Calculated properties

Task: estimate the optB88-vdW//rev-vdW-DF2 result for the reaction Rh(CH2CHCHCH2)(Cp)* → Rh(CH2CHCHCH2)* + (Cp)* on Rh(211) precovered with 7.3 CO per nm² (slab cell with a surface area of 1.78 nm²) (remark: the same calculation in rev-vdW-DF2 missed its lab check on clean surfaces' barriers; DFT didn't follow the whole path).
Answer: activation energy (Ea) relative to the adsorbed reactant state 1.73 eV and transition-state energy referenced to the vapor-phase reactant -1.46 eV

Q: What does optB88-vdW//rev-vdW-DF2 give for the reaction Ru(C2H5)Cp(CO)2* → Ru(C2H5)(CO)2* + (Cp)* on Ru(10-15) precovered with 8.9 CO per nm² (slab cell with a surface area of 1.69 nm²) (remark: the same calculation in rev-vdW-DF2 missed its lab check on clean surfaces' barriers; the barrier may be far too high, as the path may not begin at the reactant's lowest pose; DFT didn't follow the whole path)?
A: The activation energy (Ea) relative to the adsorbed reactant state is 1.39 eV.